Simulation summary

According to HSE06-D3(BJ), the band of the bend of OH bonded to Hf and Si (one mode per cell) at the reacting site before the step O-HfCl3* + H2 → O-HfHCl2* + HCl (earlier: HfCl4 binds at O-H and loses Cl as HCl) on low-cristobalite SiO2(101) (single-silanol coverage: 4.9 nm⁻²) (computational cell 1.6 nm² in area) (remark: such values missed their lab check in r2SCAN+rVV10) has a harmonic wavenumber of 1129 cm-1.
According to PBEsol, the band of the skeletal bend at N bonded to two C and Si (mixed with the skeletal bend at SiH2 bonded to N and O; N-Si stretch of SiH2 bonded to N and O; the 2nd highest in wavenumber of 3 such; one mode per cell) at the reacting site before the step O-SiH2(NEt2)* + H2O → O-SiH2(OH)* + HNEt2 (earlier: SiH2(NEt2)2 binds at O-H and loses NEt2 as HNEt2) on amorphous InGaZnO4 with 6.9 OH per nm² (1.2 nm² cell) (remark: such values missed their lab check in r2SCAN+rVV10; one small patch, and a learned potential made the glass) has a harmonic wavenumber of 396 cm-1.
At the RPBE at r2SCAN's lattice level, the P–As complex (PTe–AsTe) in CdTe (cadmium telluride) (charge +2, C1 symmetry, local vibrational mode: the highest of 5 found about its light atoms, mainly a stretch of As-P) (remark: the defect has a further local mode, which wasn't calculated) shows a harmonic wavenumber (64-site cell, one k-point) of 326 cm-1.
According to rev-vdW-DF2, the band of the wag of NH2 bonded to Si (2 modes per cell) at the reacting site before the step N-H* + Hf(NEtMe)4 → N-Hf(NEtMe)3* + HNEtMe on Si(100)-(2×1), with one NH2 and one H on each dimer, and every NH2 on the same side of the row (1.2 nm² cell) has a harmonic wavenumber (intensity-weighted mean) of 525 cm-1.
According to PBEsol at r2SCAN's lattice, Be on Ga's site next to a vacancy of N in wurtzite GaN [P63mc] (charge 0, C3v symmetry, local vibrational mode: the highest of 3, 2-fold degenerate) (remark: may lie within the host's longitudinal optical band) has a harmonic wavenumber of 776 cm-1.
At the r²SCAN level, the O–N complex (OS–NS) in molybdenite (molybdenum disulfide) [P6_3/mmc] (2H polytype, at the measured lattice, charge -1, C3v symmetry, local vibrational mode: the 2nd highest of 3, 2-fold degenerate) shows a harmonic wavenumber of 542 cm-1, a harmonic wavenumber (from the fewer displacements used to compare functionals) of 545 cm-1, a harmonic wavenumber (¹⁵N in place of ¹⁴N at the defect's N) of 527 cm-1 and a harmonic wavenumber (¹⁸O in place of ¹⁶O at the defect's O) of 542 cm-1.
At the HSE06 at r2SCAN's lattice level, Al on Ge's site next to N on O's site in rutile GeO2 [P42/mnm] (charge +4, C1 symmetry, local vibrational mode: the highest of 4 found about its light atoms) (remark: its lab check passed, but had no case like this; the defect has a further local mode, which wasn't calculated; further local modes may be missing) shows a harmonic wavenumber of 1364 cm-1.
At the PBEsol level, the band of the bend of NH bonded to two Si (mixed with the antisymmetric Si-N stretch of NH bonded to two Si; the lower in wavenumber of 2 such; one mode per cell) at the reacting site after the step Ru(dmbd)(CO)3 → Ru(dmbd)(CO)2* + CO (dmbd = 2,3-dimethylbutadiene) on β-Si3N4(0001) with 6.0 NH2 and 6.0 NH per nm² (1.5 nm² cell) (remark: such values missed their lab check in r2SCAN+rVV10; the product may have lower forms) shows a harmonic wavenumber of 1117 cm-1.
At the r2SCAN+rVV10 level, the band of the antisymmetric Zn-O stretch of O bonded to Mo and three Zn (mixed with the antisymmetric Mo-O stretch of O bonded to Mo and three Zn; the higher in wavenumber of 2 such; one mode per cell) at the reacting site after the step MoO2Cl2 → MoO2Cl* + Cl* on bare (10-10) surface of wurtzite ZnO (computational cell 1.3 nm² in area) (remark: such values missed their lab check in r2SCAN+rVV10; the product may have lower forms; less sure, as it couples to atoms that were held) shows a harmonic wavenumber of 486 cm-1.
At the r2SCAN+rVV10 level, a gain peak (mostly the umbrella of CH3 bonded to Mo and Si) in the infrared difference spectrum (after less before, reacting groups only, field normal to the surface, 20 cm-1 line width) of the step SiHMe3 → SiMe3* + H* on bare Mo(110) surface (computational cell 1.1 nm² in area) (remark: such values missed their lab check in r2SCAN+rVV10; the product may have lower forms) shows a harmonic wavenumber of 1343 cm-1.
At the PBEsol at r2SCAN's lattice level, the N–Al complex (NO–AlLa) in hexagonal lanthanum oxide (charge +2, at a 4-fold site of O, C1 symmetry, local vibrational mode: the 2nd highest of 5) (remark: its lab check passed, but had no case like this) shows a harmonic wavenumber of 687 cm-1.
At the r²SCAN level, the C–Al complex (C_i–Al_Si) in 4H-silicon carbide (4H polytype, charge +3, Cs symmetry, local vibrational mode: the 5th highest of 7 found about its light atoms, in a phonon gap) (remark: its lab check passed, but had no case like this; further local modes may be missing) shows a harmonic wavenumber of 670 cm-1, a harmonic wavenumber (¹³C in place of ¹²C at the defect's C) of 667 cm-1 and a harmonic wavenumber (¹³C in place of ¹²C at a C 2.12 Å from the defect's Al) of 663 cm-1.
According to PBEsol, the band of the Ge-H stretch of GeH bonded to three Ge (one mode per cell) at the reacting site before the step S-H* + MoO2Cl2 → S-MoO2Cl* + HCl on germanium (100)-(2×1) surface with one SH group and one hydrogen atom per dimer and the groups lined up on one side of the row (computational cell 1.3 nm² in area) has a harmonic wavenumber of 1996 cm-1.
At the HSE06 at r2SCAN's lattice level, C on O's site next to Si on Ga's site in beta-Ga2O3 [C2/m] (charge 0, at a 3-fold site of O and a 4-fold site of Ga, C1 symmetry, local vibrational mode: the 3rd highest of 4) (remark: its lab check passed, but had no case like this; may lie within the host's longitudinal optical band) shows a harmonic wavenumber of 839 cm-1.
According to rev-vdW-DF2, the band of the antisymmetric Hf-F stretch of F bonded to two Hf (one mode per cell) on amorphous HfO2 surface with 6.7 fluorine atoms per square nanometer (computational cell 1.2 nm² in area) (remark: such values missed their lab check in r2SCAN+rVV10; one small patch, and a learned potential made the glass) has a harmonic wavenumber of 375 cm-1.
At the PBEsol level, the band of the Hf-Cl stretch of Cl bonded to Hf and W (one mode per cell) at the reacting site after the step HfCl4 → HfCl3* + Cl* on bare W(110) surface (computational cell 1.1 nm² in area) (remark: such values missed their lab check in r2SCAN+rVV10; the product may have lower forms) shows a harmonic wavenumber of 302 cm-1.